Simulation summary

molybdenum (No. 229), defect pair of interstitial nitrogen and off-center fluorine substituting for molybdenum, 108-site supercell, 2.76 Å apart, sharing 2 host neighbours, F beside 5 Mo, N beside 4 Mo | r2SCAN (remark: not checked against measurements; may include binding to the vacancy beside F; the interaction reaches far, so further shells and periodic images may matter) | pair binding energy (positive when binding is favorable): 0.328 eV
ruthenium (No. 194), H_i-O_i defect pair, 96-site supercell | r2SCAN (remark: not checked against measurements) | Eb of the most stable configuration found (Eb > 0 for attraction): -0.004 eV